Computed values

layer of adsorbed N atoms on Si/Ti-terminated C54 TiSi2(131) (lattice parameters a < b < c), periodic surface cell of 1.11 square nanometres / harmonic free energies on r²SCAN+rVV10//rev-vdW-DF2 (remark: not checked against measurements; rough, and ignores reactions; a lower bound, as no denser layer was counted) / equilibrium θ under N2 (10 Pa, 200 °C) 16.3 per nm² / equilibrium θ under N2 (10 Pa, 300 °C) 16.3 per nm² / equilibrium θ under N2 (10 Pa, 400 °C) 16.3 per nm²
NH3 adsorbed on Al/Ni-terminated NiAl(110), periodic surface cell of 0.94 square nanometres / harmonic free energies on RPBE//rev-vdW-DF2 (remark: not checked against measurements; rough, and ignores reactions) / equilibrium θ under NH3 (10 Pa, 200 °C) 0.0 per nm² / equilibrium θ under NH3 (10 Pa, 300 °C) 0.0 per nm² / equilibrium θ under NH3 (10 Pa, 400 °C) 0.0 per nm²
Cl* adlayer on NiSi(010) (Ni/Si termination, b < a < c), periodic surface cell of 1.16 square nanometres / harmonic free energies on optB88-vdW//rev-vdW-DF2 (remark: not checked against measurements; rough, and ignores reactions) / equilibrium θ under Cl2 (10 Pa, 200 °C) 10.4 per nm² / equilibrium θ under Cl2 (10 Pa, 300 °C) 10.4 per nm² / equilibrium θ under Cl2 (10 Pa, 400 °C) 8.7 per nm²
overlayer of NH3 on the Si-terminated hexagonal MoSi2(10-11) surface, periodic surface cell of 1.07 square nanometres / harmonic free energies on RPBE//rev-vdW-DF2 (remark: not checked against measurements; rough, and ignores reactions) / equilibrium θ under NH3 (10 Pa, 200 °C) 0.0 per nm² / equilibrium θ under NH3 (10 Pa, 300 °C) 0.0 per nm² / equilibrium θ under NH3 (10 Pa, 400 °C) 0.0 per nm²
CO adsorbed on Pt(111), periodic surface cell of 1.29 square nanometres / harmonic free energies on optB88-vdW//rev-vdW-DF2 (remark: rough, and ignores reactions) / equilibrium θ under CO (10 Pa, 200 °C) 9.3 per nm² / equilibrium θ under CO (10 Pa, 300 °C) 7.0 per nm² / equilibrium θ under CO (10 Pa, 400 °C) 4.7 per nm²
O overlayer of adatoms on Si-terminated Mo5Si3(110), periodic surface cell of 1.01 square nanometres / harmonic free energies on RPBE//rev-vdW-DF2 (remark: not checked against measurements; rough, and ignores reactions; a lower bound, as no denser layer was counted) / equilibrium θ under O2 (10 Pa, 200 °C) 23.9 per nm² / equilibrium θ under O2 (10 Pa, 300 °C) 23.9 per nm² / equilibrium θ under O2 (10 Pa, 400 °C) 23.9 per nm²